DFT results

Within HSEsol, a freestanding sheet of 1T-SnSe$_2$ (2 layers) is found to have a theoretical minimum direct energy gap of 1.536 eV. When bulk SnSe2 (CdI2 type (C6), P-3m1) is measured, the smallest direct gap is 1.62 eV (direct transition, optical absorption).
Pb$_3$Sn$_2$S$_5$ [C2/m] was studied in PBEsol, where its theoretical band gap E$_g$ equals 0.00 eV.